{"formula": "HfO2 (Pbcn, SG 60) with terbium at 6.25% of cation sites, charge neutrality being kept by oxygen vacancies at 1.56% of oxygen sites", "case": "cell and ions relaxed to zero stress, single Hf30Tb2O63 SQS cell", "xc": "r2SCAN+rVV10", "V/N_cation [Å³]": 36.35}
{"formula": "a Si vacancy with added 2 H near the interface of Si4O5N2 on Si(001)", "case": "1.0 Å into the Si from interface 1", "xc": "HSE06", "remark": "one site in one model; this method missed its lab check", "isotropic HFCC (29Si) of the atom with the largest spin population, charge state -1 [MHz]": -393.9}
{"formula": "Ta2C", "sg": "P-3m1", "case": "Y migration by the vacancy mechanism, on Ta's site, paired with a vacancy of Ta", "xc": "optB86b-vdW on r2SCAN geometries", "remark": "not checked against measurements", "vacancy–solute binding energy, positive for attraction [eV]": 1.15}
{"formula": "monoclinic ZrO2", "sg": "P21/c", "case": "Ge on Zr's site next to interstitial O, charge +1, C1 symmetry, local vibrational mode: the only one, mainly a stretch of O-O", "xc": "r²SCAN", "remark": "its lab check passed, but had no case like this", "vibrational frequency in the harmonic approximation [1/cm]": 1097, "¹⁸O-labelled mode wavenumber in the harmonic approximation (label replacing the ¹⁶O of the defect) [1/cm]": 1066, "harmonic vibrational frequency with one ¹⁶O atom 1.34 Å from the defect's O replaced by ¹⁸O [1/cm]": 1068}
{"formula": "bixbyite indium(III) oxide", "sg": "#206", "case": "complex formed by substitutional Ga on the In site and substitutional Mg on the In site (Ga_In–Mg_In), charge 0, spin 1/2, on the In site with 6 O at a mean 2.18 Å and the In site with 6 O at a mean 2.19 Å, about C1 symmetry, nucleus: Mg with 6 O at 2.09 to 2.19 Å, part of the defect, 2.15 Å from the atom with the most spin", "xc": "DD-PBE0 on HSE06 geometries", "remark": "a lower, rearranged state exists", "²⁵Mg quadrupolar coupling constant C_Q [MHz]": -4.38, "Voronoi spin population of the atom [electrons]": -0.007}
{"formula": "4H-silicon carbide", "case": "complex formed by substitutional S on the C site and substitutional vanadium on the Si site, 4H polytype, charge +2, spin 1/2, on the quasi-cubic site of C and the quasi-cubic site of Si, about Cs symmetry, nucleus: S with 3 Si at 2.19 to 2.20 Å and 1 V at 2.38 Å, part of the defect, 2.38 Å from the atom with the most spin", "xc": "HSE06", "remark": "the isotropic part lacks core polarization", "³³S principal hyperfine coupling constant of smallest magnitude [MHz]": -8.57, "intermediate-magnitude principal value of the ³³S hyperfine tensor [MHz]": -8.89, "³³S HFC tensor principal component (largest in magnitude) [MHz]": -10.7}
{"formula": "complex of one oxygen vacancy and 2 fluorine atoms near the a-HfO2/a-SiO2 interface", "case": "1.2 Å deep in a-HfO2, measured from interface 1", "xc": "HSE06", "remark": "one site in one model; a nearby site is lower; a lower state of another sort isn't counted; a lower structure may be missing; includes a wider rearrangement of the stack; not checked against measurements", "binding energy of 2 F atoms relative to separate interstitials 4.7 Å into amorphous HfO2 (positive if bound), Fermi level at the amorphous HfO2 valence-band edge [eV]": 2.50}
{"formula": "rearranged form of amorphous HfO2 with F, then modified (added HF: 1.7 per nm²)", "case": "recoil ejection of HfF5 from the surface, whole HfF5 group kicked away from the surface along its normal, ligands shared with neighbours included, 1 Hf-O and 4 F-Hf surface bonds, Hf 1.84 Å below the topmost atom, 1.19 nm² slab cell at 0 K", "xc": "r²SCAN", "remark": "not checked against measurements; a learned potential made the glass", "energy required to fully detach neutral HfF5 without re-optimisation of either fragment [eV]": 14.17}
{"formula": "gaseous Ru(allyl)I(CO)2", "case": "name: (allyl)dicarbonyliodoruthenium", "xc": "G0W0@ωB97X-D3(BJ)//ωB97X-D3(BJ)", "remark": "not checked against measurements", "binding energy of occupied level 19, counted from the highest, with levels of like energy grouped [eV]": 35.2}
{"formula": "As2Se3 glass", "case": "reaction Se-Se + H2O → Se-OH + H-Se of one molecule with one Se-Se bond, typical single bond, r = 2.36 Å, attacked Se (1 Se, 1 As), leaving Se (1 Se, 1 As, 108° to the bond)", "xc": "transition-state theory on r2SCAN+rVV10", "remark": "not checked against measurements; a learned potential made the glass; may be several orders of magnitude too high; the highest of 2 saddles; no tunnelling or back reaction", "log10 of the first-order rate constant in s⁻¹ at 25 °C for a molecule adjacent to the bond": -29.6, "log10(r/s⁻¹) for the per-bond rate r at 25 °C and an equilibrium gas pressure of 1 bar": -30.2}
{"formula": "amorphous In-Ga oxide (In:Ga = 1:1)", "case": "In atom (bonded to 6 O; 3.89 Å from the defect) at an O vacancy with one H 2.5 Å away (charge -1; as H on metal; the missing O was bonded to 3 In; the metals nearest to the vacant site are In at 1.6 Å, In at 1.9 Å, In at 2.2 Å, Ga at 3.2 Å and In at 3.5 Å)", "xc": "r²SCAN", "remark": "not checked against measurements; a learned potential made the glass; metals trap two of the electrons, and in HSE06 such forms are almost never as stable as charge +1; without the cell's charged background, about 0.2 eV higher per unit of positive charge; with the core hole its sign may differ", "initial-state chemical shift of the In 1s binding energy from its mean in the defect-free film [eV]": -0.09, "initial-state ΔBE(In 1s) vs. the same atom without the defect [eV]": -0.03}
{"formula": "Si3H8 adsorbed on Si-terminated C54-TiSi2(111) precovered with 5.9 I per nm²", "case": "1.36 nm² cell", "xc": "r2SCAN+rVV10//rev-vdW-DF2", "remark": "the same calculation in rev-vdW-DF2 missed its lab check on clean surfaces; it may split as it lands; an adsorbed state may be short-lived; the layer has a lower arrangement that the search missed; it binds differently on the clean surface", "shift in adsorption energy vs. the clean surface (positive if weaker) [eV]": 0.38}
{"formula": "amorphous ternary oxide containing indium and gallium in a mole ratio of 2 to 1", "case": "O atom (bonded to 2 In and 1 Ga; 2.66 Å from the defect) at an O vacancy holding one H (charge -1; as H on metal; the missing O was bonded to 2 In and 1 Ga; nearest metals Ga at 1.8 Å, In at 2.0 Å, In at 2.4 Å, In at 3.4 Å and In at 3.5 Å)", "xc": "r²SCAN", "remark": "such values missed their lab check; a learned potential made the glass; it may ionize in a larger cell; metals trap two of the electrons, and in HSE06 such forms are almost never as stable as charge +1; includes a lasting rearrangement of the glass", "NQCC C_Q for ¹⁷O [MHz]": 3.86, "asymmetry parameter η of the electric field gradient tensor": 0.44}
{"formula": "bare Cu(111)", "case": "surface Cu atom (bonded to 9 Cu, and to C of the adsorbate; level with the adsorbate-free surface's top heavy atom) beside intact adsorbed dicobalt hexacarbonyl tert-butylacetylene, coverage 0.67 per nm²", "xc": "PBEsol ΔSCF on r2SCAN+rVV10 geometries", "remark": "its lab check passed, but had no case like this; partly dissociated, with a bond stretched by over 18%", "E_B(Cu 2p3/2) (E_F = 0, calibrated to one experimental line) [eV]": 932.72, "copper 2p3/2 core-electron binding energy shift (ΔCEBE) from the same level in the substrate [eV]": -0.10}
{"formula": "aqueous-phase [Cd(C2H3O2)2(H2O)3]", "case": "distorted octahedral, singlet, ligand bound by 3 carboxyl O; ligand, in any protonation state: acetate", "xc": "B3LYP-D4/C-PCM with no outer waters", "shortest distance from Cd to a coordinated carboxyl O atom [Å]": 2.250, "largest distance from Cd to a coordinated carboxyl O atom [Å]": 2.364, "d_min(Cd–OH2) [Å]": 2.372, "greatest cadmium–oxygen bond length to an aqua ligand [Å]": 2.418}
{"formula": "vacuum-separated HfO2 (101) slab containing 6 cation planes and constructed from the tetragonal structure (space group P42/nmc)", "case": "indexed on a 3.6 × 3.6 × 5.2 Å cell, 2 H2O adsorbed on each face, 2 Al substituting for Hf and 1 O vacancy per 45 Å² cell, dopants in the central layers", "xc": "r2SCAN+rVV10", "remark": "not checked against measurements", "effective coordination number averaged over Al sites": 4.05, "average nearest-neighbor bond length of Al [Å]": 1.809, "average Bader effective charge of Al [e]": 2.50, "min. Al–Al pair distance [Å]": 5.10, "shortest Al–V_O distance [Å]": 4.05, "bond-vector change averaged over bonds far from the dopants [Å]": 0.13}
{"formula": "Co diffusion along the coincidence interface of Cu(001) with TiN(001)", "case": "matched at 13:9 surface cells, rotated by 33.7°, TiN strained by 1.5% and 1.5%", "xc": "PBEsol", "remark": "the same calculation in r2SCAN missed its lab check; an idealized interface", "energy of Co in the substitutional position above its ground-state configuration there [eV]": 0.00, "substitutional cobalt–copper vacancy pair energy relative to the most stable cobalt state there [eV]": 0.31}
{"formula": "defect complex of an oxygen vacancy and an added hydrogen atom near the a-ZrO2/a-SiO2 heterointerface", "case": "1.2 Å deep in a-ZrO2, measured from interface 1", "xc": "HSE06", "remark": "one site in one model; a metastable level; the passivant doesn't stay bonded at the defect; includes a wider rearrangement of the stack; this method missed its lab check", "E_t − E_v (+2/+1), a-ZrO2 [eV]": 2.53}
{"formula": "the reaction HfF* → Hf* + F* on Si-terminated HfSi(210) (axes b < c < a)", "xc": "r2SCAN+rVV10//rev-vdW-DF2", "remark": "the same calculation in rev-vdW-DF2 missed its lab check", "reaction barrier measured from the adsorbed reactant [eV]": 1.58}
{"formula": "Ge (germanium)", "case": "complex formed by a substitutional B atom and a substitutional S atom (B_Ge–S_Ge), at the measured lattice, charge 0, spin 1/2, about Cs symmetry, nucleus: Ge with 4 Ge at 2.44 to 2.45 Å, 3.94 Å from the atom with the most spin, mean of 2 alike", "xc": "r2SCAN on HSE06 geometries", "Voronoi spin population of the atom [electrons]": 0.027}
{"formula": "Si on Hf's site near the interface of Hf0.5Zr0.5O2/SiO2 on Si(001)", "case": "0.8 Å into the amorphous SiO2 from interface 2, the first interface of SiO2 with Hf0.5Zr0.5O2, at a site bonded to 5 O, Fermi level at the VBM of Si, against Si and hcp Hf", "xc": "r²SCAN", "remark": "one site in one model; not checked against measurements", "E^f (q = -1) [eV]": 4.63, "E^f (q = -2) [eV]": 5.33}
{"formula": "(2×2)-O_hcp/Ru(0001) at θ_O = 0.25", "case": "C atom (bonded to H, 2 C and Hf; one of 8 alike) of intact adsorbed Hf(MeCp)2Me(OMe), areal coverage of 0.57 per square nanometer", "xc": "r2SCAN on r2SCAN+rVV10 geometries", "remark": "at best metastable, as a reacted form is lower", "ground-state Bader charge of C [e]": -0.13, "QTAIM charge of C in the presence of the core hole, including the hole's charge [e]": -1.29, "number of electrons gained by the adsorbate on core-hole formation from Bader analysis, which overestimates the charge transfer": 0.47, "initial-state C 1s CLS range over like atoms (max − min) [eV]": 0.29}
{"formula": "HfO2/SiO2/Si(110)", "case": "Si atom (bonded to 3 O at 1.63 to 1.73 Å; 1.4 Å from the defect's centre; 0.9 Å into the amorphous SiO2 from the SiO2/HfO2 interface nearest the channel's upper face) at an O vacancy (charge 0; 1.0 Å into the amorphous SiO2 from the SiO2/HfO2 interface nearest the channel's upper face) in a stack", "xc": "HSE06 ΔSCF", "remark": "atoms' shifts narrowly missed their lab check; one small model of the interface; the frozen core made Si's shifts 12% too large in test molecules; includes this model's interface dipole", "Si 2p binding energy shift with respect to the average in the interior of defect-free silicon [eV]": 2.38}
{"formula": "Pt2Si (diplatinum silicide)", "sg": "#139", "case": "freestanding 0.81-nm-thick (112)-oriented thin film, conduction along [11-1] at 300 K, 4 atomic planes thick", "xc": "PBEsol on rescaled r2SCAN geometries", "remark": "not checked against measurements", "ballistic-limit G/W [G₀/nm]": 8.76, "ballistic conductance per unit cross-sectional area [×10¹⁵ S/m²]": 0.836, "(G_bal/A)/(G_bal/A)_bulk": 1.03, "σ/σ_bulk (same constant τ)": 0.843}